Computed values

Task: estimate the TASK result for ScGaN2 (space group R-3m) (at 4 GPa).
Answer: hole conductivity effective mass (directional harmonic mean) 0.729 m0

Task: estimate the PBEsol result for LiBGeSe$_4$ (space group I$\bar{4}$, #82).
Answer: effective mass of electrons 0.66 m0